Formula; Space group; Case; Functional; Remark; Result
tetragonal Ge₃C₂; No. 119; at 4 GPa; rev-vdW-DF2; -; volume 14 Å³/atom
rhombohedral Nb₂Ru₃Sn₂; No. 160; -; AM05; -; E_form -0.3 eV per atom
orthorhombic AgFeSnSe₄; No. 74; +2% biaxial strain in the (001) plane, other dimensions held; PBEsol+DMFT; -; "long-time d-shell moment in the paramagnet (maximum over sites) 1.081 μ_B; largest instantaneous d-shell magnetic moment 1.839 μ_B; effective mass enhancement 2.089"
orthorhombic TaW₅Mo; No. 42; -; MACE-MPA-0 (machine-learned potential); without LO-TO splitting; ω_max(Γ) 220 cm-1